Computed values

Compound; Symmetry; Theory; Result
KPuO2(NO3)3; C2/c; HSE; computed band gap 3.5 eV
Tl2PbNi2O6; C2/m; r²SCAN+U; "mean Bader basin volume (Tl) 20.4 Å³; mean Bader basin volume (Pb) 13.9 Å³; mean Bader basin volume (Ni) 9.0 Å³; mean Bader basin volume (O) 12.8 Å³"
C4H16I4N2O2Sn; No. 14; r²SCAN+rVV10; "mean Bader basin volume (N) 12.8 Å³; mean Bader basin volume (H) 4.7 Å³; mean Bader basin volume (Sn) 25.0 Å³; mean Bader basin volume (C) 7.7 Å³; mean Bader basin volume (O) 16.3 Å³; mean Bader basin volume (I) 49.6 Å³"
HoZn2 intermetallic; No. 74; r²SCAN; "shear modulus 46.9 GPa; Young's modulus 117 GPa; Poisson ratio 0.24; density 8.49 g/cm³; hydrostatic bulk modulus 75.7 GPa; universal anisotropy index 0.21"
barium silver iridium fluoride BaAgIrF6; No. 149; r²SCAN shifted to the HSE06 gap + SOC; "refractive index at 589 nm (across c) 1.60; refractive index at 589 nm (along c) 1.58"
Cs2AgCdCl5; Cmc21; r²SCAN + SOC; "valence spin splitting 84 meV; valence spin splitting coefficient α 0.49 eV Å; conduction spin splitting 0.00 meV"
calcium lanthanum selenide CaLa2Se4; No. 10; r²SCAN+rVV10; "hole mass (at 15° from [101]) 0.86 m_e; hole mass (along b) 1.9 m_e; hole mass (at 13° from [10−1]) 3.2 m_e"
scandium selenide ScSe2; No. 2; r²SCAN+rVV10; "electron mass (at 17° from [11−1]) 0.23 m_e; electron mass (at 13° from [101]) 0.78 m_e; electron mass (at 26° from [1−10]) 4.5 m_e"
radium cobalt fluoride RaCo2F6; No. 162; r²SCAN+U; "electron density of states mass 19 m_e; effective density of conduction states at 300 K 2.1e+21 per cm³; distance to the next conduction band of its spin 0.00 eV; distance to the conduction bottom of the other spin 0.08 eV; hole mass 14 m_e; hole density of states mass 8.3 m_e"
C12H12Cl3FN4O3S; No. 1; r²SCAN+rVV10; "nearest neighbours (H–N) 1.01 Å; nearest neighbours (C–H) 1.08 Å; nearest neighbours (C–N) 1.32 Å; nearest neighbours (C–C) 1.37 Å; nearest neighbours (C–F) 1.38 Å; nearest neighbours (O–S) 1.46 Å"
YSc5Au6 intermetallic; No. 71; r²SCAN; volume 20 Å³ per atom
Mg4IrAu2 intermetallic; No. 166; r²SCAN; "permittivity at 633 nm (ε1) -2.4; permittivity at 633 nm (ε2) 21"
Ta2NbRh3; Pmma; r²SCAN; "interband ε2 (0.5 eV) 118; interband ε2 (0.75 eV) 88; interband ε2 (1 eV) 50; interband ε2 (1.25 eV) 30; interband ε2 (1.5 eV) 29; interband ε2 (2 eV) 25"
Sc2Ru3Ir intermetallic; No. 194; r²SCAN; bulk modulus 214 GPa
Sc4AsTe3; I4/mmm; r²SCAN; mean interband ε2 from 800 to 2500 nm 12
sodium lead plutonium selenide Na2PbPuSe4; No. 10; r²SCAN+rVV10; "hole mass (at 3° from the normal to the ab plane) 0.58 m_e; hole mass (along b) 1.7 m_e; hole mass (at 3° from a) 3.9 m_e"